First-principles data

gaseous Ta(iPr)Cl4, name: tetrachloro(isopropyl)tantalum by ωB97M-V//ωB97X-D3(BJ) => Ta 5d character of the added electron's orbital in the geometry-optimised anion 73 %, Cl 3p character of the added electron's orbital in the geometry-optimised anion 19 %, weight of the relaxed anion's excess-electron orbital outside the span of the occupied free-atom shells 6 %, r.m.s. radius of the attached electron's orbital in the geometry-optimised anion 1.7 Å
CoSi2 (space group Fm-3m), (111) surface, fluorite-type structure, 15.3 Å slab, relaxed in the 1×1 cell, cut between atomic planes 1.53 Å apart, with Si outermost on both sides, for the Si atom 1.42 Å below the outermost atom by r2SCAN meta-GGA => atomic displacement along the outward surface normal from the bulk-truncated position 0.00 Å, in-plane displacement from the bulk position 0.00 Å, Bader charge 0.62 e, minimum Si-Co distance 2.302 Å
reaction Ir(MeCp)(cod)* + O* → Ir(cyclo[C(CH2)CHCHCHCH])(cod)* + OH* on Ir(211), cod: 1,5-cyclooctadiene by harmonic transition-state theory on RPBE//rev-vdW-DF2 => lg(kf/s⁻¹) at 200 °C, site-normalised, unit coverages -6.6, lg(kf/s⁻¹) at 300 °C, site-normalised, unit coverages -3.3, lg(kf/s⁻¹) at 400 °C, site-normalised, unit coverages -0.9, log₁₀(k_−1/s⁻¹), reverse step, per site with θ = 1 for each reacting adsorbate, T = 300 °C -7.4
MeCpH adsorbed on hydroxylated α-Al2O3(0001), with 15.3 bridging OH per nm², coverage 0.73 per nm², intact by r²SCAN+rVV10 => net charge of the adsorbed species by Bader partitioning 0.03 e, shift in the local vacuum level above the surface upon adsorption -0.01 eV
Rh(C2H4)2(acac) adsorbed on Rh(111) precovered with 15.9 Si per nm², 1.57 nm² cell, acac: acetylacetonate by r²SCAN+rVV10//rev-vdW-DF2 (remark: the same calculation in rev-vdW-DF2 missed its lab check on clean surfaces; the slab's lower magnetic state isn't used) => adsorption energy E_ads (negative = bound) -1.06 eV
second intermediate minimum along the reaction coordinate for Si–N scission by H3PO4 in the water-solvated silicon nitride model cluster Si(NH2)2(OH)-NH2, 3 further explicit waters, etchant at 1 mol/L, associative path; at this point: adduct by B3LYP-D4/C-PCM => r(Si–N_leaving) 1.941 Å
amorphous ternary oxide containing indium and gallium in a mole ratio of 1 to 1, In atom (bonded to 6 O; 2.61 Å from the defect) at interstitial H (charge -1; as a hydroxyl; nearest metals Ga at 2.6 Å, In at 2.6 Å, In at 2.6 Å, In at 2.7 Å and In at 3.2 Å) by r2SCAN meta-GGA (remark: not checked against measurements; a learned potential made the glass; it may ionize in a larger cell; metals trap two of the electrons, and in HSE06 such forms are almost never as stable as charge +1; without the cell's charged background, about 0.2 eV higher per unit of positive charge; with the core hole its sign may differ) => initial-state In 1s core-level binding energy shift relative to the In average in the defect-free film 0.07 eV, defect-induced initial-state shift in the In 1s binding energy of the same atom -0.10 eV
Ru(C2H5)Cl3(ads) → Ru(C2H4)Cl3(ads) + H(ads) on the Ru(0001) surface by harmonic transition-state theory on optB88-vdW//rev-vdW-DF2 (remark: the same calculation in rev-vdW-DF2 missed its lab check on barriers) => log10(kf/s⁻¹) at 200 °C 7.1, log10(kf/s⁻¹) at 300 °C 8.1, log10(kf/s⁻¹) at 400 °C 8.8, log₁₀(k_−1/s⁻¹), reverse step, per site with θ = 1 for each reacting adsorbate, T = 300 °C 4.3
CH2CH2OH adsorbate on Cu(111) by rev-vdW-DF2 => net charge of the adsorbed species by Bader analysis -0.24 e, work function change upon adsorption at one adsorbate per 0.9 nm² -0.78 eV, top harmonic vibrational frequency of the adsorbed species 3614 cm^-1
the gas-phase dissociative ionization e⁻ + TaMe5 → TaMe4⁺ + CH3 + 2 e⁻ by CCSD(T)//ωB97X-D3(BJ) (remark: not checked against measurements) => thermodynamic threshold (T = 0 K) 8.15 eV
otherwise H-covered Si(110), band of the umbrella of CH3 bonded to Si (one mode per cell) at the reacting site before the step SiH2CH3* → SiH* + CH4(g) (at two bonded surface atoms (Si-SiH2CH3 and Si-H)), 1.3 nm² cell by DFT (PBEsol) => ν̃_harm 1204 cm^-1
first intermediate in the aqueous oxidation of the Si-Si bond of Si(SiH3)(OH)2-SiH3 (a cluster model of silicon) by H2O2, 3 further explicit waters, etchant at 1 mol/L, multistep oxidation; at this point: adduct by B3LYP-D4/C-PCM => interatomic distance r(Si-Si) for the bond to the departing group 2.371 Å
uncovered, distorted (100) face of TaN in its cubic phase, N atom (bonded to 2 Ta of the surface) of reacted NF3 (split into N (on Ta) and 3 × F (on Ta)), θ = 0.65 nm⁻² by r²SCAN ΔSCF on r²SCAN+rVV10 geometries (remark: not checked against measurements; the thin slab distorts; the surface is metastable, as it has a lower form; the slab is probably too thin, so it may be 0.4 eV off; other products may be lower) => N 1s CLS relative to N coordinated to 3 F in an isolated NF3 molecule, with the pre-adsorption surface work function added -14.48 eV, initial-state (IS) shift of the N 1s core-electron binding energy from that of N attached to 3 F in gaseous NF3, corrected by adding the adsorbate-free surface's work function -9.27 eV, screening contribution to the N 1s binding energy shift with respect to N bound to 3 F in gaseous NF3, with the work function of the adsorbate-free surface added -5.21 eV
reaction CHC* → CH* + C* on Al-terminated θ-CuAl2(001) by RPBE//rev-vdW-DF2 (remark: the surface itself rearranges) => activation energy from the adsorbed reactant 0.93 eV
β-Si3N4 (space group P63/m), Bi_Si, μ_tot(q = -1) = 0 μB, μ_tot(q = -2) = 1 μB by r2SCAN meta-GGA (remark: it has rearranged away from the named sites; such values missed their lab check) => structural relaxation energy of the q = -1 state from the atomic positions of the q = -2 state 1.00 eV, SHR in charge state -1, from the geometry of charge state -2 28, effective phonon energy ħΩ in charge state -1, along the -1/-2 configuration coordinate 30 meV, structural relaxation energy of the q = -2 state from the atomic positions of the q = -1 state 0.97 eV, SHR in charge state -2, from the geometry of charge state -1 31, effective phonon energy ħΩ in charge state -2, along the -1/-2 configuration coordinate 26 meV
WCl5* + SiCl3* -> WCl4* + SiCl4* on Si-terminated tetragonal WSi2 (112) by RPBE//rev-vdW-DF2 (remark: the saddle is mainly another motion than the bond's breaking; a reactant or product has no intact minimum; further bonds break past the saddle) => ETS − EIS, with the reactants adsorbed separately as the initial state 1.90 eV